Hf2TlC MAX phase by r2SCAN meta-GGA → enthalpy of formation -0.77 eV per atom
Cs3AuGe4 (space group Pmmn) by r2SCAN meta-GGA → longest center-to-vertex distance in the Ge coordination polyhedron 2.737 angstrom
Mn4Co5 (space group I4/mmm) by HSE03 → total magnetic moment per atom 2.55 μB per atom
HfZrVSe6 (space group P312) by r2SCAN+rVV10 → average DOS within approximately ±0.2 eV of the Fermi level 0.377 states/eV per atom, spin polarisation of the electronic states near the Fermi level 74.24 %, max. atomic spin moment ms 1.509 μ_B
C4H16B5NO11 (space group P1), (001) in-plane biaxial strain of +1.5% by HSE06+D3 → longest center-to-vertex distance in the B coordination polyhedron 1.481 angstrom
YCu2Ga2 (space group P4/nmm) by SevenNet-0 (machine-learned potential) → volume 17.2 Å³/atom
Fe3Ni2 (space group R-3m) by r2SCAN meta-GGA → enthalpy of formation 0.03 eV per atom
Cr3Si-type Mo3Pt, at 5 GPa by HSE06 hybrid DFT → calculated energy band gap 0.00 eV; vs measured: Mo3Pt (A15, Pm-3n) at ambient pressure: band gap = 0 eV (a metal, no gap)
Ir2CoPtSi2 (space group P3m1) by r2SCAN meta-GGA → ρ 14.41 g/cm3, mean nearest-neighbour distance 2.427 angstrom, unit cell dimension a 4.025 angstrom, lattice constant c 11.41 angstrom, mean distance between the Pt site and its first-shell neighbors 2.780 angstrom
BaZrO3 (space group I4/mcm), +2.25% [100]/[001] shear strain by HSE06 hybrid DFT → threshold energy for strong absorption (10 per micrometer) 5.407 eV, power reflection coefficient at 589 nm 13.26 %, n(589 nm) 2.145, imaginary part of the refractive index at 589 nm 0.000, n(193 nm) 2.776, imaginary part of the refractive index at 193 nm 0.588
MnBO3 (space group R-3c) by r2SCAN meta-GGA → power reflection coefficient at 589 nm 11.70 %, n(589 nm) 1.833, imaginary part of the refractive index at 589 nm 0.527, n(193 nm) 1.783, imaginary part of the refractive index at 193 nm 0.945
PdSiSe3 (space group C2/m), [100] axis strained uniaxially by +2% by HLE17 → calculated energy band gap 1.23 eV